With PET-OMAD-S (machine-learned potential), we obtain for Pd3AsSe (C2/m) (remark: without LO-TO splitting) an ω_max(Γ) of 271 1/cm.
Calculations on In2GaSb3 (C2/m, #12) with PBEsol (remark: without LO-TO splitting) yield an ω_max(Γ) of 149 1/cm.
With PBEsol, we obtain for MoCuAl4 (P4/mmm, #123) (remark: without LO-TO splitting) an ω_max(Γ) of 330 1/cm.
With MACE-MPA-0 (machine-learned potential), we obtain for HgZn2Te3 (Cc, #9) (remark: without LO-TO splitting) an ω_max(Γ) of 165 1/cm.